Simulation summary

titanium orthosilicate (No. 65) ((001) biaxial strain, ε_∥ = +1.5%, ε_⊥ = 0) was studied in vdW-DF-cx, where its theoretical bandgap equals 1.1 eV.

Hf₄ZrC₂N₃ (No. 44) (biaxial ε_∥ = +3%, (001) plane) was studied in DFT (PBE), where its DOS within ~0.2 eV of E_F equals 0.252 states/eV per atom and its mean in-plane stress σ_∥ (positive = tensile) equals 14.85 GPa.

Within DFT (PBEsol), Pb2ZnO3 (Immm) is found to have a heat of formation of -1.2 eV/atom.

Within DFT (PBE), HoSc3V4Si4 (Pm) is found to have a heat of formation of -0.5 eV/atom.

Within DFT (PBE), ScGaO3 (R32) is found to have an elastic stiffness coefficient c33 of 271.3 GPa, an elastic stiffness coefficient c44 of 69.02 GPa, a Voigt-Reuss-Hill Poisson ratio ν_VRH of 0.315, a longitudinal sound velocity v_l (polycrystalline) of 7.653 km/s, a polycrystalline transverse sound velocity of 3.979 km/s and a Debye temperature Θ_D from the average sound velocity of 595.0 K.

Within DFT (PBEsol), Ba₂Ge₃ (No. 44) is found to have a DOS within ~0.2 eV of E_F of 0.624 states/eV per atom.

Within DFT (PBEsol), TaSTe (F-43m) (on the lattice of ReSTe) is found to have an elastic stiffness coefficient c11 of 38.24 GPa, an elastic stiffness coefficient c12 of 111.6 GPa and an elastic stiffness coefficient c44 of -20.81 GPa.

Experiment gives unstrained WS2 (3R, R3m) a = 3.149, c = 18.434 Å and a density of 7.73 g/cm³. 3R-tungsten disulfide (+0.8% [112̄0] uniaxial strain) was studied in PBE+D3(BJ), where its cell length a equals 3.159 Å, its cell length c equals 18.08 Å, its density equals 7.867 g/cm3, its avg. NN distance r_NN equals 2.405 Å, its shortest bond length from W to its first coordination sphere equals 2.405 Å and its maximum first-shell W–neighbour separation r_max equals 2.412 Å.

Within DFT-LDA, Cu3Au-type PdAu₃ is found to have a cell volume per atom of 16 Å³/atom.

VMoN₂ (No. 187) was studied in r2SCAN meta-GGA, where its cell volume per atom equals 9 Å³/atom.

Within DFT (PBEsol), rutile-type cobalt(II) fluoride is found to have a theoretical minimum direct band gap of 0.328 eV.

Within r2SCAN meta-GGA, CaCH₂O₃Cl (No. 12) (biaxial ε_∥ = -1.5%, (001) plane) is found to have a theoretical minimum direct band gap of 4.065 eV.

Co₁₀NiIr (No. 156) was studied in WC, where its DOS within ~0.4 eV of E_F equals 1.056 states/eV per atom, its spin polarization around the Fermi energy equals -46.18 % and its maximum local spin moment equals 1.754 Bohr magnetons.

Within DFT-LDA, cubic BaZrO3 (Pm-3m) (+1.5% biaxial strain in the (001) plane, other dimensions held) is found to have a strain energy E_s of 7.924 meV/atom and a mean in-plane stress σ_∥ (positive = tensile) of 5.972 GPa.

Within DFT (PBE), GaAlP₂ (No. 115) (biaxial ε_∥ = -1%, (001) plane) is found to have a minimum optical phonon frequency ω_min at the Γ point (imaginary modes negative) of 120.3 1/cm, a mean clamped-ion dielectric constant of 9.288 and a directionally averaged long-wavelength refractive index of 3.048.

Sr₂NbTiO₆ (No. 123) was studied in PET-OMAD-S (machine-learned potential), where its cell volume per atom equals 12 Å³/atom.